Computed values

Calculations on a Ge atom (bonded to 1 H at 1.51 Å, 1 O at 1.78 Å and 2 Ge at 2.41 to 2.42 Å; bonded to the added H; 1.0 Å into the Ge from the interface) at interstitial H (charge -1; 0.1 Å into the amorphous GeO2 from the interface) in a stack of GeO2/Ge(001) with HSE06 ΔSCF (remark: atoms' shifts narrowly missed their lab check; one small model of the interface; includes a wider rearrangement of the stack; atoms move off their sites) yield a Ge 2p XPS chemical shift from the mean binding energy inside the defect-free germanium of 0.04 eV.
Calculations on a Ge atom (bonded to 4 Si at 2.39 to 2.40 Å; 3.8 Å from the defect's centre; 0.7 Å into the Si0.5Ge0.5 from the interface) at a Si vacancy (charge -1; spin moment 1 μB; 3.5 Å into the Si0.5Ge0.5 from the interface) in a stack of heteroepitaxial Si0.5Ge0.5 on Si(001) constrained to the substrate's in-plane lattice constant with HSE06 ΔSCF (remark: atoms' shifts narrowly missed their lab check; one small model of the interface; the mean of any spin-split line) yield a ΔEB(Ge 2p) with respect to the mean EB inside the Si0.5Ge0.5 without the defect of -0.41 eV.
Calculations on B on Ge's site next to Bi on Ge's site in diamond-cubic Ge (space group Fd-3m) (at the measured lattice, charge 0, atom: Ge with 3 Ge at 2.44 to 2.45 Å and 1 Bi at 2.70 Å, 2.7 Å from the defect) with r2SCAN ΔSCF (remark: such values missed their lab check; one k-point can split like atoms by about 0.3 eV) yield a ΔEB(Ge 2p) relative to the perfect crystal of 0.11 eV, an initial-state contribution to the Ge 2p core-level shift relative to the perfect crystal of 0.16 eV and a screening contribution to the Ge 2p binding-energy shift with respect to the pristine crystal of -0.05 eV.